Computed values

We ran HSE12s on the (10-10) surface of VIr3 (P63/mmc) (9.4 Å film) (remark: doubtful: it includes the strain energy of another functional's geometry) and found that its γ_surf is 3.28 J/m^2.
When Sn2Te3 (R-3m) is calculated with HSE06 hybrid DFT, the average DOS within approximately ±0.2 eV of the Fermi level is 0.431 states/eV per atom.
We ran SevenNet-l3i5 (machine-learned potential) on neutral Ca on the Pd site (CaPd) in CaPd4Au8 (C2/m) (26-atom cell, from the pure elements) and found that its ΔE_f is -0.97 eV.
We ran DFT (PBEsol) on the (100) face of K2MgSnTe4 (I-42m) (4.3 Å film) and found that its EA is 3.80 eV.
When the (001) face of Ba2SrS3 (Immm) (13.2 Å film) is calculated with vdW-DF3-opt2, the valence band maximum below the vacuum level is 4.00 eV.
We ran r2SCAN meta-GGA on a neutral W-on-Br antisite in K2WCl4Br2 (I4/m) (36-atom cell) (remark: doubtful: a missing or small moment may come from starting with too little spin, or none) and found that its average DOS within approximately ±0.4 eV of the Fermi level is 0.621 states/eV per atom.
When a substitutional Mg impurity at the In site (MgIn) in ordered AuIn0.5Al1.5 (P-4m2) (1 in 4) is calculated with r2SCAN meta-GGA, the substitutional energy is -0.47 eV.
When Ge substituting for Bi (site 1 of 2) in BiAs2S4 (P1) (1 in 4) is calculated with HSE06 hybrid DFT (remark: doubtful), the calculated maximum gap around the Fermi energy is 0.714 eV.
We ran r2SCAN meta-GGA on a neutral Al vacancy (VAl) (next to 8 Al, 2 Nb and 2 Ti) in TiNbAl6 (C2/m) (24-atom cell) and found that its average DOS within approximately ±0.4 eV of the Fermi level is 0.455 states/eV per atom.
We ran HSE06 hybrid DFT on a substitutional Y impurity at the Ba site (YBa) in BaAuSb (P63/mmc) (1 in 8) (remark: doubtful) and found that its total spin moment m_s of the cell is 0.255 μ_B and its maximum site-projected spin moment is 0.032 μ_B.
We ran PET-OMAD-S (machine-learned potential) on the (001) face of Pd4Ag5 (I4/mmm) (7.9 Å film) and found that its γ_surf is 1.41 J/m^2.
We ran r²SCAN+rVV10 on substitutional Ge (GeC) in rhombohedral graphite (C) (R-3m) (1 in 50) (remark: doubtful: the k-mesh, or the interpolation on it, may be too coarse) and found that its relative change in volume per atom is 4.081 %.
When the (10-10) face of PdSn (P63/mmc) (10.6 Å film) is calculated with N12 (remark: doubtful: it includes the strain energy of another functional's geometry), the γ_surf is 0.88 J/m^2.
We ran HSE06 hybrid DFT on Pb substituting for Sn in Pd2CuSn (P4/mmm) (1 in 8) (remark: doubtful: it includes the strain energy of another functional's geometry) and found that its substitutional energy is 0.85 eV.
When Heusler ScPd2Ga is calculated with DFT-LDA, the average DOS within approximately ±0.2 eV of the Fermi level is 0.494 states/eV per atom and the mean Fermi speed is 6.207 10⁵ m/s.
We ran TM on the (001) face of Mg3PdAu (Cmcm) (9.4 Å film) and found that its E_vac − E_F is 4.13 eV.
When In3GaAl3N7 (R3m) is calculated with B3LYP, the calculated maximum gap around the Fermi energy is 2.032 eV and the calculated occupied-unoccupied gap is 2.032 eV.
We ran HSE06 hybrid DFT on the (110) surface of Fe5Pt2Pd2Ni (P4mm) (3.7 Å film) and found that its E_vac − E_F is 4.64 eV.
When a neutral interstitial Xe atom (Xe_{i}) in Mg2Al2Se3Te2 (P-3m1) (63-atom cell, from the pure elements) is calculated with rVV10, the ΔE_f is 3.27 eV.
When Al substituting for Be in NaLiBe2P2 (P-3m1) (1 in 8) is calculated with DFT (PBEsol) (remark: doubtful), the total spin moment m_s of the cell is 0.250 μ_B and the maximum site-projected spin moment is 0.022 μ_B.
When a substitutional Pb impurity at the Al site (PbAl) in BeGaAlSe4 (I-4) (1 in 8) is calculated with LMBJ (remark: doubtful), the total spin moment m_s of the cell is 1 μ_B.
We ran HSE06 hybrid DFT on neutral Fe on the Ti site (FeTi) in Ti3FeAl3Si2 (P31m) (27-atom cell, from the pure elements) (remark: doubtful: it includes the strain energy of another functional's geometry) and found that its ΔE_f is 0.67 eV.
When ScHfPd4Ga2 (P-6m2) is calculated with r2SCAN meta-GGA, the a-axis lattice constant is 4.271 Å and the lattice constant c is 8.554 Å.
We ran DFT (PBEsol) on a neutral Co vacancy (site 2 of 7) in Co7Ge2Si2 (P3m1) (33-atom cell) and found that its mean outward relaxation of the nearest neighbours around the defect is -0.070 Å and its largest displacement of a host atom is 0.742 Å.